Calculations on the reaction O-SiH3* + MeOH → O-SiH2(OMe)* + H2 (co-reactant's ligand exchange; following O-H* + SiH3(NiPr2) → O-SiH3* + HNiPr2; the grafted Si is bonded to one O of the surface) on hydroxylated α-cristobalite SiO2(101) (single silanols, 4.9 OH/nm²) (1.63 nm² surface cell) with transition-state theory on HSE06-D3(BJ)//r2SCAN+rVV10 (remark: r2SCAN+rVV10 missed its lab check on barriers; a higher saddle may lie on the way) yield a lg(r/s⁻¹) per vacant site for reaction from the gas phase at 100 °C and 1 Torr of -8.9, a lg(r/s⁻¹) per vacant site for reaction from the gas phase at 200 °C and 1 Torr of -7.1, a lg(r/s⁻¹) per vacant site for reaction from the gas phase at 300 °C and 1 Torr of -6.0, a lg(r/s⁻¹) per vacant site for reaction from the gas phase at 400 °C and 1 Torr of -5.1, a lg(k/s⁻¹) for passage over the barrier from the adsorbed state at 100 °C of -7.2 and a lg(k/s⁻¹) for passage over the barrier from the adsorbed state at 200 °C of -3.5.